Computed values

With PBEsol+SOC, we obtain for Mn₃Ge [#221] (-3% uniaxial deformation along [001]) a magnetic moment of 1.25 μB/atom. In the lab, unstrained Mn3Ge (D0_22, I4/mmm) shows a saturation moment per atom of 0.23 μB (298 K, composition Mn3.4Ge). Calculations on Hf₂MnCdC [#123] with SevenNet-l3i5 (machine-learned potential) yield a formation energy of -0.23 eV/atom. Calculations on Ag2O3 [Fdd2] (+1% biaxial strain in the (100) plane) with r2SCAN (remark: doubtful) yield a hole mass (harmonic mean over directions) of 3.040 m_e. With mBJ, we obtain for layered perovskite Sr₂TiO₄ (+1.5% isotropic strain within the (001) plane) (remark: doubtful) an electron effective mass of 0.85 m_e. Calculations on TiSn₃Se₈ [#164] with rev-vdW-DF2 yield a formation energy of -0.52 eV/atom. Calculations on PtIrNiSi₃ [#6] with r2SCAN yield a mean distance from the Ir site to its first shell of neighbours of 2.553 Å. With PBEsol, we obtain for YCuS₂ [#12] a bulk modulus of 72 GPa. With r2SCAN, we obtain for Ti₂InAl [#123] a lattice constant a of 2.895 Å, a lattice constant c of 8.342 Å, a density of 5.639 g/cm³, a mean distance to the nearest neighbour of 2.827 Å, a shortest distance from In to its first shell of neighbours of 2.895 Å and a longest distance from In to its first shell of neighbours of 3.045 Å.